First-principles data

Ca2BiZrO6 (calcium bismuth zirconium oxide) (#146) / r²SCAN (remark: may be too low, without LO-TO splitting) / upper limit of the phonon spectrum: 664 1/cm